Simulation summary

- a-InGaZnO4 cooled at a rate of 3 × 10¹² K/s, O atom (bonded to 2 Ga and 2 Zn; 2.82 Å from the defect) at an O vacancy (charge +2; the missing O was bonded to 1 Ga and 2 Zn; nearest metals Ga at 2.0 Å, Zn at 2.1 Å, Zn at 2.7 Å, Ga at 3.1 Å and Ga at 3.1 Å): HSE06 on r2SCAN geometries (remark: such values missed their lab check; a learned potential made the glass; the structure isn't a minimum in HSE06; includes a lasting rearrangement of the glass) electric quadrupole coupling constant C_Q of the O-17 nucleus -2.89 MHz